Computed values

monoclinic BiCaF5 in C2/c, No. 15
functional: r2SCAN
hole effective mass at 5 degrees from the direction perpendicular to the bc plane: 1.2 m0
hole band mass in a direction inclined at 5° to [001]: 1.4 m0
b-axis hole effective mass: 1.6 m0